Simulation summary

silicon dangling bond with two N neighbors and one O neighbor, near the interface between Si(001) and Si4O5N2, 4.1 Å into the amorphous Si4O5N2 from interface 1, total charge 0, reaction: Si-H + HCl → Si-Cl + H2 / r2SCAN + harmonic transition-state theory (remark: one path at one site in one model; only H's modes are counted; no tunnelling; not checked against measurements) / H/D KIE for the forward step at 125 °C: 2.1 / H/D KIE for the forward step at 400 °C: 1.8 / reverse-rate isotope ratio, H over D, at T = 125 °C: 1.6 / reverse-rate isotope ratio, H over D, at T = 400 °C: 1.8